DFT results

Ti7C6 (R-3), (12-32) surface by DFT-PBEsol -> surface energy σ 2.11 J/m2
Na3MnO4 (Pmn21, no. 31), (120) facet by DFT-r2SCAN -> surface energy σ 0.44 J/m2
La2Pt5B2 (P4/mmm, no. 123), (112) facet by DFT-r2SCAN -> surface energy σ 0.76 J/m2
FeB-type LaSi (Pnma), (101) surface by r²SCAN+rVV10 -> surface energy σ 1.22 J/m2
KAg3GaTa3O12 (R-3, no. 148), (13-41) facet by DFT-r2SCAN -> surface energy σ 0.96 J/m2
V4Mn3Fe (Im-3m, no. 229), (100) facet by DFT-r2SCAN -> surface energy σ 2.33 J/m2
Pd9Pt2Ge2Te4 (Fmm2, no. 42), (010) facet by DFT-r2SCAN (remark: perhaps lowered by a distortion) -> surface energy σ 0.21 J/m2
Ac4Ti3O12 (I4/mmm, no. 139), (102) facet by DFT-r2SCAN -> surface energy σ 1.18 J/m2
Mg6Zn7SnTe7Se7 (R3, no. 146), (12-38) facet by DFT-r2SCAN -> surface energy σ 0.35 J/m2
CuHf2BTe2 (P3m1), (01-13) surface by DFT-r2SCAN -> surface energy σ 0.65 J/m2
TiMoC2 (R3m, no. 160), (01-12) facet by DFT-r2SCAN -> surface energy σ 2.92 J/m2
Cs2PdTe2 (C2/m, no. 12), (010) facet by DFT-r2SCAN -> surface energy σ 0.32 J/m2
Rb8Ce2GdTaS12 (C2, no. 5), (11-3) facet by r²SCAN+rVV10 (remark: may be polar) -> surface energy σ 0.44 J/m2
2H-NbS2 (P63/mmc), (0001) surface by r²SCAN+rVV10 -> surface energy σ 0.19 J/m2
Mn2FeSbO6 (P21/c, no. 14), (11-3) facet by r²SCAN+U -> surface energy σ 1.23 J/m2
Li5NbO5 (C2/m, no. 12), (110) facet by DFT-r2SCAN -> surface energy σ 0.71 J/m2